First-principles data

compound	space group	system	theory	remark	energy difference ΔE with respect to the P-4m2 ordered configuration [meV/atom]
tetragonal TiSi3O8	I-42d	I-4 configuration	RPBE	doubtful: it includes the strain energy of another functional's geometry	-13.92
tetragonal Al2SbAs	P-4m2	P222 configuration	PBEsol	-	0.000
orthorhombic PbSiGe2	Ima2	C2 configuration	PBE	doubtful: it includes the strain energy of another functional's geometry	9.396
cubic Al2PAs	F-43m	-	revPBE	doubtful: it includes the strain energy of another functional's geometry	1.578
In2SbAs	F-43m	-	r2SCAN+D3(BJ)	doubtful: it includes the strain energy of another functional's geometry	4.205
rhombohedral CdZnS2	R3m	-	Stillinger-Weber (force field)	-	6.842
orthorhombic GaAlN2	Ima2	-	PET-OMAD-S (machine-learned potential)	-	1.807
CuPt-ordered Ga2PAs	R3m	-	SevenNet-0 (machine-learned potential)	-	4.125
cubic GaAlP2	F-43m	-	PBEsol	-	-0.782
rhombohedral Zn2SSe	R3m	-	PBE	-	2.481
cubic HgCdTe2	F-43m	-	PBEsol	doubtful: it includes the strain energy of another functional's geometry	-1.098
tetragonal HfZr3O8	I-42m	-	MACE-MPA-0 (machine-learned potential)	-	-0.807
InAlP2	Ima2	-	PET-OMat-S (machine-learned potential)	-	7.912
rhombohedral InAlSb2	R3m	-	PBEsol	-	6.371
GaAlSb2	F-43m	-	rSCAN	doubtful: it includes the strain energy of another functional's geometry	-0.836
cubic AlGaAs2	F-43m	-	r²SCAN	doubtful: it includes the strain energy of another functional's geometry	-0.899
GaBP2	P-4m2	Pmm2 order with 67% unlike pairs	PBE	-	13.85
rhombohedral Cd2SeS	R3m	-	revPBE	doubtful: it includes the strain energy of another functional's geometry	1.602
tetragonal LiAlI4	I41md	-	r²SCAN	doubtful: it includes the strain energy of another functional's geometry	-198.2
cubic GaInSb2	F-43m	-	r²SCAN	doubtful: it includes the strain energy of another functional's geometry	6.658
tetragonal HfZrO4	I41md	-	SevenNet-l3i5 (machine-learned potential)	-	-1.087
cubic CuZnO2	F-43m	-	r²SCAN	doubtful: it includes the strain energy of another functional's geometry	-1.581
orthorhombic In3AlP4	I212121	-	RPBE	-	-6.962
tetragonal Cs2Pb2Cl3Br3	P4mm	-	PBE	doubtful: it includes the strain energy of another functional's geometry	-0.795